Crystal  Space group  Theory  Result
Sr2ZnBiP  P21/m  r2SCAN+rVV10  density-of-states mass of conduction electrons 1.8 m_0; N_c at 300 K 6.1e+19 cm⁻³; spacing of the two lowest CBs 0.00 eV; effective mass (holes) 0.15 m_0; density-of-states mass m_d* for holes 0.29 m_0; valence-band effective DOS at 300 K 4e+18 cm⁻³
monoclinic C15H16N4O2  Cc  r2SCAN+rVV10  density-of-states mass of conduction electrons 8.7 m_0; N_c at 300 K 6.4e+20 cm⁻³; spacing of the two lowest CBs 0.00 eV; effective mass (holes) 25 m_0; density-of-states mass m_d* for holes 16 m_0; valence-band effective DOS at 300 K 1.7e+21 cm⁻³
PbCd2F6  C2/m  r²SCAN  density-of-states mass of conduction electrons 0.76 m_0; N_c at 300 K 1.7e+19 cm⁻³; spacing of the two lowest CBs 1.82 eV; effective mass (holes) 1.8 m_0; density-of-states mass m_d* for holes 4.8 m_0; valence-band effective DOS at 300 K 2.6e+20 cm⁻³
trigonal K14Ba2O9  P-3  r²SCAN  density-of-states mass of conduction electrons 0.46 m_0; N_c at 300 K 8e+18 cm⁻³; spacing of the two lowest CBs 1.02 eV; effective mass (holes) 21 m_0; density-of-states mass m_d* for holes 20 m_0; valence-band effective DOS at 300 K 2.2e+21 cm⁻³
tetragonal TlFe(PO4)2  I-4m2  r2SCAN+U  density-of-states mass of conduction electrons 12 m_0; N_c at 300 K 1e+21 cm⁻³; E(next same-spin CB) − E(lowest CB) 0.03 eV; effective mass (holes) 3.9 m_0; density-of-states mass m_d* for holes 5.0 m_0; valence-band effective DOS at 300 K 2.8e+20 cm⁻³
orthorhombic Na3BeAlSi2O8  P2_12_12  r²SCAN  density-of-states mass of conduction electrons 0.50 m_0; N_c at 300 K 8.8e+18 cm⁻³; spacing of the two lowest CBs 2.58 eV; effective mass (holes) 5.0 m_0; density-of-states mass m_d* for holes 15 m_0; valence-band effective DOS at 300 K 1.4e+21 cm⁻³
SnGeO4  Cmmm  r²SCAN  density-of-states mass of conduction electrons 0.23 m_0; N_c at 300 K 2.7e+18 cm⁻³; spacing of the two lowest CBs 4.60 eV; effective mass (holes) 1.5 m_0; density-of-states mass m_d* for holes 1.5 m_0; valence-band effective DOS at 300 K 4.4e+19 cm⁻³
tetragonal VSe2O6  P4cc  r2SCAN+U  density-of-states mass of conduction electrons 5.7 m_0; N_c at 300 K 3.4e+20 cm⁻³; E(next same-spin CB) − E(lowest CB) 0.00 eV; energy distance to the bottom of the conduction band of opposite spin 0.35 eV; effective mass (holes) 50 m_0; density-of-states mass m_d* for holes 14 m_0
Rb3SBr  Pnma  r2SCAN+rVV10  density-of-states mass of conduction electrons 0.38 m_0; N_c at 300 K 5.9e+18 cm⁻³; spacing of the two lowest CBs 0.39 eV; effective mass (holes) 8.4 m_0; density-of-states mass m_d* for holes 9.7 m_0; valence-band effective DOS at 300 K 7.6e+20 cm⁻³
tetragonal RbCoBr4  I4_1/amd  r2SCAN+U+rVV10  density-of-states mass of conduction electrons 12 m_0; N_c at 300 K 1e+21 cm⁻³; E(next same-spin CB) − E(lowest CB) 0.16 eV; effective mass (holes) 5.2 m_0; density-of-states mass m_d* for holes 7.1 m_0; valence-band effective DOS at 300 K 4.8e+20 cm⁻³
rhombohedral Hf3TiS8  R-3m  r2SCAN+rVV10  density-of-states mass of conduction electrons 1.4 m_0; N_c at 300 K 4.3e+19 cm⁻³; spacing of the two lowest CBs 0.00 eV; effective mass (holes) 0.73 m_0; density-of-states mass m_d* for holes 3.3 m_0; valence-band effective DOS at 300 K 1.5e+20 cm⁻³
monoclinic K2Zn2O3  C2/m  r²SCAN  density-of-states mass of conduction electrons 0.35 m_0; N_c at 300 K 5.3e+18 cm⁻³; spacing of the two lowest CBs 3.35 eV; effective mass (holes) 2.1 m_0; density-of-states mass m_d* for holes 4.0 m_0; valence-band effective DOS at 300 K 2e+20 cm⁻³
VSeI  I-4m2  r2SCAN+rVV10  density-of-states mass of conduction electrons 11 m_0; N_c at 300 K 8.7e+20 cm⁻³; E(next same-spin CB) − E(lowest CB) 0.03 eV; effective mass (holes) 8.0 m_0; density-of-states mass m_d* for holes 11 m_0; valence-band effective DOS at 300 K 9.7e+20 cm⁻³
C10H21NO3  P21  r2SCAN+rVV10  density-of-states mass of conduction electrons 2.1 m_0; N_c at 300 K 7.5e+19 cm⁻³; spacing of the two lowest CBs 0.48 eV; density-of-states mass m_d* for holes 21 m_0; valence-band effective DOS at 300 K 2.4e+21 cm⁻³; ΔE(VB1–VB2) 0.00 eV
BaMn2Ti2O7  Imm2  r2SCAN+U  density-of-states mass of conduction electrons 4.0 m_0; N_c at 300 K 2e+20 cm⁻³; E(next same-spin CB) − E(lowest CB) 0.63 eV; effective mass (holes) 13 m_0; density-of-states mass m_d* for holes 20 m_0; valence-band effective DOS at 300 K 2.3e+21 cm⁻³
rhombohedral MgNiCo3O8  R-3m  r2SCAN+U  density-of-states mass of conduction electrons 1.6 m_0; N_c at 300 K 5.2e+19 cm⁻³; E(next same-spin CB) − E(lowest CB) 0.17 eV; energy distance to the bottom of the conduction band of opposite spin 0.14 eV; effective mass (holes) 2.9 m_0; density-of-states mass m_d* for holes 4.3 m_0
cubic NaBa4B3N6  Im-3m  r²SCAN  density-of-states mass of conduction electrons 0.63 m_0; N_c at 300 K 1.3e+19 cm⁻³; spacing of the two lowest CBs 0.00 eV; effective mass (holes) 1.2 m_0; density-of-states mass m_d* for holes 3.1 m_0; valence-band effective DOS at 300 K 1.4e+20 cm⁻³
trigonal RbKTeF6  P3  r²SCAN  density-of-states mass of conduction electrons 6.6 m_0; N_c at 300 K 4.3e+20 cm⁻³; spacing of the two lowest CBs 0.23 eV; effective mass (holes) 9.9 m_0; density-of-states mass m_d* for holes 13 m_0; valence-band effective DOS at 300 K 1.2e+21 cm⁻³
monoclinic C7H15ClN2O  P2_1  r2SCAN+rVV10  density-of-states mass of conduction electrons 4.4 m_0; N_c at 300 K 2.3e+20 cm⁻³; spacing of the two lowest CBs 0.00 eV; effective mass (holes) 6.4 m_0; density-of-states mass m_d* for holes 7.3 m_0; valence-band effective DOS at 300 K 4.9e+20 cm⁻³
monoclinic Na3Er2SbTe6  C2/m  r2SCAN+rVV10  density-of-states mass of conduction electrons 2.8 m_0; N_c at 300 K 1.2e+20 cm⁻³; spacing of the two lowest CBs 0.00 eV; effective mass (holes) 0.92 m_0; density-of-states mass m_d* for holes 3.1 m_0; valence-band effective DOS at 300 K 1.4e+20 cm⁻³
tetragonal Pb4SnS5  I4/mmm  r2SCAN+rVV10  density-of-states mass of conduction electrons 0.39 m_0; N_c at 300 K 6.2e+18 cm⁻³; spacing of the two lowest CBs 0.21 eV; effective mass (holes) 0.16 m_0; density-of-states mass m_d* for holes 0.35 m_0; valence-band effective DOS at 300 K 5.1e+18 cm⁻³
Cs3Sc3TiS8  R-3m  r2SCAN+rVV10  density-of-states mass of conduction electrons 1.0 m_0; N_c at 300 K 2.6e+19 cm⁻³; spacing of the two lowest CBs 0.10 eV; effective mass (holes) 0.69 m_0; density-of-states mass m_d* for holes 1.9 m_0; valence-band effective DOS at 300 K 6.6e+19 cm⁻³
hexagonal Sc2O2Se  P6_3/mmc  r²SCAN  density-of-states mass of conduction electrons 1.3 m_0; N_c at 300 K 3.6e+19 cm⁻³; spacing of the two lowest CBs 0.22 eV; effective mass (holes) 0.77 m_0; density-of-states mass m_d* for holes 1.6 m_0; valence-band effective DOS at 300 K 5.1e+19 cm⁻³
orthorhombic MgScVS4  Imma  r²SCAN  density-of-states mass of conduction electrons 1.1 m_0; N_c at 300 K 2.9e+19 cm⁻³; E(next same-spin CB) − E(lowest CB) 0.19 eV; effective mass (holes) 13 m_0; density-of-states mass m_d* for holes 13 m_0; valence-band effective DOS at 300 K 1.2e+21 cm⁻³